{"formula": "Ca2Cu2HfS5", "sg": "C2/m, no. 12", "xc": "PBE0", "calculated band gap Eg [eV]": 1.79}
{"formula": "GaAlTe3", "sg": "Cc, no. 9", "xc": "HSE06", "lattice thermal conductivity along the a axis at room temperature from the Boltzmann transport equation with HSE06 [W/mK]": 3.93, "HSE06 phonon thermal conductivity in the b direction at room temperature from Boltzmann transport theory [W/mK]": 3.09, "c-axis lattice thermal conductivity at room temperature from the Boltzmann transport equation with HSE06 [W/mK]": 4.70, "Λ50 at room temperature (phonon BTE, HSE06) [nm]": 97.5, "orientation-averaged phonon thermal conductivity at room temperature excluding phonon-isotope scattering (BTE with the HSE06 hybrid functional) [W/mK]": 3.94, "fractional four-phonon scattering rate Γ4/Γ_tot of heat-carrying phonons at room temperature from the HSE06 Boltzmann transport equation (BTE) [%]": 11.8}
{"formula": "NaZr3N4", "sg": "R-3m, no. 166", "xc": "r2SCAN", "density ρ [g/cm^3]": 5.76, "E_hull (compound itself excluded from the hull) [meV per atom]": 23, "atomization energy per atom [eV/atom]": 6.33, "electronic density of states at the Fermi level N(EF) [per eV per atom]": 0.17}
{"formula": "FeCo2", "sg": "P4/mmm", "xc": "r2SCAN", "second-largest principal plasma energy ħω_p as a fraction of the largest": 1, "total solar absorptance of a smooth, flat surface [%]": 35, "visible light transmittance of a film 10 nm thick [%]": 27, "Q_LSP (−ε′/ε″) at 633 nm": 0.08, "633 nm reflectivity [%]": 51, "polarization contrast in reflectance at 633 nm [points]": 0}